Simulation summary

[mBJ] SnHf₂SiO₈ (C2/m): calculated E_gap = 3.75 eV
[DFT-HSE06] LaRhH₆ (R3̄m): calculated E_gap = 2.69 eV
[PBEsol+D3] Mg₂SiSe₄ (I4̄2m) (remark: doubtful: it relaxed to a cell whose proportions differ from the given one's by over 8%): directional harmonic mean hole mass ⟨1/mh*⟩⁻¹ = 0.957 m_0
[WC] ScSbSe₃ (P2₁/m): formation enthalpy = -0.96 eV per atom
[DFT-PBEsol] ZrRuCoSi₂ (I4̄m2): compression modulus = 201 GPa
[PET-MAD-S 1.6 (machine-learned potential)] TlMgRhI₆ (P312): polycrystalline shear modulus in the Voigt-Reuss-Hill approximation = 6.24 GPa, Young's modulus E in the Hill approximation = 16.21 GPa, elastic constant C11 = 33.34 GPa, elastic constant C12 = 13.80 GPa, elastic constant C13 = 9.70 GPa, elastic constant C33 = 11.08 GPa
[DFT-HSE06] VTa₂Nb₂ (C2/m): lowest ω_opt(Γ) (< 0 if imaginary) = 68.62 cm^-1
[DFT-PBEsol] BaAg2Se2 (I4/mmm): compression modulus = 57 GPa
[PET-OMat-S+D3(BJ) (machine-learned potential)] N₂S₃O₂ (C2/c), at 8 GPa: lowest ω_opt(Γ) (< 0 if imaginary) = 56.70 cm^-1
[DFT-r2SCAN] CsMg4SbBi2 (P4/mmm): directional harmonic mean hole mass ⟨1/mh*⟩⁻¹ = 0.727 m_0
[r2SCAN+SOC] Na₂TiCrS₄ (P2/m): maximum atom-resolved spin moment = 3.195 μB, magnitude of the largest atomic orbital magnetic moment = 0.019 μB
[DFT-r2SCAN] CaMg2N2 (P-3m1), -1.5% uniaxial strain along [0001]: cell volume per atom = 13.0 A^3/atom
[PET-OMat-S (machine-learned potential)] Ag₂ZnSiTe₄ (I4̄2m): compression modulus = 40 GPa
[DFT-PBEsol] Zn₄SeS₃F₄ (P1): conduction-band effective mass = 0.71 m_0
[DFT-HSE06] In₃Al₄P₇ (R3m): calculated E_gap = 2.01 eV
[DFT-PBEsol] HfNbO₄ (I4₁md): lowest ω_opt(Γ) (< 0 if imaginary) = -57.05 cm^-1
[r2SCAN-L] Mg₂Zn₂S₃Se (Pm), +0.8% uniaxial strain along [010]: cell volume per atom = 21.8 A^3/atom
[DFT-HSE06] LiGaTe₂ (P3m1), on the lattice of LiAlTe2: calculated E_gap = 0.31 eV [measured: unstrained LiGaTe2 (chalcopyrite, I-42d): band gap 2.31 eV]
[DFT-r2SCAN] NiAgAl₂ (Fm3̄m): room-temperature resistivity = 7.0 micro-ohm cm
[DFT-r2SCAN] V₂S₅ (C2/c): ⟨dNN⟩ (V site, 6-fold coordination) = 2.433 Å
[rSCAN] WMoGa (I4mm): calculated E_gap = 0.00 eV
[MACE-MPA-0 (machine-learned potential)] ordered W₀.₅Mo₀.₅Ni (Pm): polycrystalline shear modulus in the Voigt-Reuss-Hill approximation = 67.85 GPa, Young's modulus E in the Hill approximation = 186.2 GPa, Hill-averaged Poisson ratio = 0.372, polycrystalline longitudinal elastic wave velocity vl = 5.162 km s⁻¹, aggregate shear-wave velocity VS = 2.328 km s⁻¹, Debye temperature derived from elastic moduli = 331.0 K
[DFT-PBEsol] PdAlO₂ (R3̄m): cell volume per atom = 10.3 A^3/atom
[PET-OMat-S (machine-learned potential)] Sc₂ZrSe₄ (Cmmm): polycrystalline shear modulus in the Voigt-Reuss-Hill approximation = 40.01 GPa, Young's modulus E in the Hill approximation = 99.46 GPa, Hill-averaged Poisson ratio = 0.243, polycrystalline longitudinal elastic wave velocity vl = 4.767 km s⁻¹, aggregate shear-wave velocity VS = 2.778 km s⁻¹, Debye temperature derived from elastic moduli = 323.8 K